Simulation summary

At the r2SCAN meta-GGA level, NaZn2Al4 [No. 65] shows a formation energy of -0.01 eV per atom.
According to r2SCAN meta-GGA, FeCo5Ga4 [No. 166] has a formation energy of -0.20 eV per atom.
According to r2SCAN meta-GGA, MnFe5Al6 [No. 12] has a formation energy of -0.20 eV per atom.
At the r2SCAN meta-GGA level, Ta3Si4 [No. 139] shows a formation energy of -0.33 eV per atom.
At the r2SCAN meta-GGA level, Sr3CrN3 [No. 176] shows a formation energy of -0.98 eV per atom.
Measurements on NbGe2 (P6222) find a formation enthalpy of -87.1 kJ/mol, or -0.301 eV/atom (hexagonal, 298 K, derived from disproportionation temperature and thermodynamic data). According to r2SCAN meta-GGA, C40 NbGe2 has a formation energy of -0.33 eV per atom.
At the HSE06 hybrid DFT level, RuIr2Te6 [No. 12] shows a formation energy of -0.31 eV per atom.
According to r2SCAN meta-GGA, Sn3GeO5 [P21] has a formation energy of -1.47 eV per atom.
According to r2SCAN meta-GGA, Co2Ge [Pnma] has a formation energy of 0.01 eV per atom.
According to r2SCAN meta-GGA, V3C2 [No. 166] has a formation energy of -0.60 eV per atom.
According to r2SCAN meta-GGA, Mn3Co4Sn [No. 139] has a formation energy of -0.11 eV per atom.
According to r2SCAN meta-GGA, CaFe3O5 [No. 63] has a formation energy of -1.99 eV per atom.
Experimentally, BeH2 (phase not stated) has a formation enthalpy of -4.6 kcal/mol (298.15 K). According to r2SCAN meta-GGA, α-BeH2 [Ibam] has a formation energy of -0.09 eV per atom.
At the r2SCAN meta-GGA level, huntite-type YGa3(BO3)4 shows a formation energy of -2.60 eV per atom.
According to DFT (PBEsol), TiNiSb [No. 216] has a formation energy of -0.54 eV per atom.
According to r2SCAN meta-GGA, NbTcAl [No. 38] has a formation energy of -0.34 eV per atom.